reaction HI* → H* + I* on Ir(111) precovered with 3.1 acac per nm², 1.61 nm² cell, acac: acetylacetonate / harmonic transition-state theory on rev-vdW-DF2 (remark: this method missed its lab check on clean surfaces' barriers; the layer has a lower arrangement that the search missed; the barrier may be far too high, as the path may not begin at the reactant's lowest pose; the layer rearranges into a higher form than its reference, and a lower one may exist; the search may have missed a lower arrangement of the layer; the saddle is mainly another motion than the bond's breaking) / 200 °C forward rate constant, log10(k/s⁻¹): 6.0 / 300 °C forward rate constant, log10(k/s⁻¹): 7.1 / 400 °C forward rate constant, log10(k/s⁻¹): 7.8 / log10 of the reactive uptake coefficient at 300 °C, excluding site blocking by the layer: -5.5
dissociation of adsorbed CH3CH(CH3)OH into adsorbed CH3C(CH3)OH and H on Cl-precovered Rh(111) (6.0 Cl atoms per nm²), slab cell with a surface area of 1.01 nm² / harmonic transition-state theory on rev-vdW-DF2 (remark: this method missed its lab check on clean surfaces' barriers; the barrier may be too high, as the path starts above the reactants' lowest state; the barrier may be too low, as DFT didn't follow the whole path; may be too fast, as any rise to the separated fragments isn't counted) / 200 °C forward rate constant, log10(k/s⁻¹): 3.5 / 300 °C forward rate constant, log10(k/s⁻¹): 5.1 / 400 °C forward rate constant, log10(k/s⁻¹): 6.2
the reaction Ru(cymene)(tmm)* → Ru(CH2C(CH)CH2)(cymene)* + H* on Ru(0001) precovered with 3.8 NH per nm², 1.59 nm² cell, cymene: p-cymene, tmm: trimethylenemethane / harmonic transition-state theory on r2SCAN+rVV10//rev-vdW-DF2 (remark: the same calculation in rev-vdW-DF2 missed its lab check on clean surfaces' barriers; may be too fast, as any rise to the separated fragments isn't counted) / 200 °C forward rate constant, log10(k/s⁻¹): 7.7 / 300 °C forward rate constant, log10(k/s⁻¹): 8.7 / 400 °C forward rate constant, log10(k/s⁻¹): 9.5